Im-3m Nb(110) on Fm-3m CaO(100), fit 2
functional: r²SCAN+rVV10 with HSE06 band edges
remark: this method failed a lab check: a barrier's change between two metals on one substrate
electron barrier height: 1.24 eV
hole barrier height: 4.08 eV

gallium nitride channel with an a-Sc₂O₃ dielectric
functional: r²SCAN with hybrid band edges
remark: a learned potential made the glass; this method failed a lab check: barrier for electrons
CBO (Sc₂O₃ relative to GaN): 1.55 eV
experiment: the interface of GaN with Sc2O3: conduction band offset = 2 eV (Sc2O3's edge is the higher, pulsed laser deposited film, XPS)

tetragonal indium(110)/cubic barium sulfide (100) interface
functional: r²SCAN+rVV10 with HSE06 band edges
remark: this method failed a lab check: a barrier's change between two metals on one substrate
electron barrier height: 0.833 eV
hole barrier height: 2.23 eV

cubic FeNi₃(111)/rhombohedral chromia(0001) interface
functional: r²SCAN+rVV10 with HSE06 band edges
remark: this method failed a lab check: a barrier's change between two metals on one substrate
electron barrier height: 1.86 eV
hole barrier height: 2.68 eV

monolayer SnSe on Ca2N
functional: r²SCAN+rVV10 with HSE06 band edges
remark: the sheet didn't stay whole; this method failed a lab check: a barrier's change between two contacts, against spectra
electron barrier height: 0.636 eV
hole barrier height: 0.909 eV

nickel(001) on yttrium orthoaluminate (100)
functional: r²SCAN+rVV10 with HSE06 band edges
electron barrier height: 3.09 eV

hexagonal zirconium diboride (0001)/hexagonal aluminum nitride (0001)B interface, lattice match 2
functional: r²SCAN+rVV10 with HSE06 band edges
remark: this method failed a lab check: a barrier's change between two metals on one substrate
electron barrier height: 1.08 eV
hole barrier height: 4.57 eV

niobium(110) on Zr-terminated calcium zirconate (010)
functional: r²SCAN+rVV10 with HSE06 band edges
electron barrier height: 1.56 eV

hexagonal titanium(0001)/hexagonal magnesium telluride (101̄0) interface, lattice match 2
functional: r²SCAN+rVV10 with HSE06 band edges
remark: this method failed a lab check: a barrier's change between two metals on one substrate
electron barrier height: 0.732 eV
hole barrier height: 2.38 eV

aluminum(100)–single-layer tungsten diselenide interface
functional: r²SCAN+rVV10 with HSE06 band edges
remark: this method failed a lab check: a barrier's change between two contacts, against spectra
electron barrier height: 0.849 eV
hole barrier height: 0.900 eV

interface between platinum and In₂AsP(001)
functional: r²SCAN with HSE06 band edges
remark: this method failed a lab check: a barrier's change between two contacts on one III–V crystal; this method failed a lab check: a barrier's change between two nitrides or other such compounds on Si or Ge
electron barrier height: -0.0146 eV
hole barrier height: 0.765 eV

hexagonal molybdenum phosphide (101̄0)/monoclinic boron carbide (010) interface
functional: r²SCAN+rVV10 with HSE06 band edges
remark: this method failed a lab check: a barrier's change between two metals on one substrate
electron barrier height: 2.29 eV
hole barrier height: 1.49 eV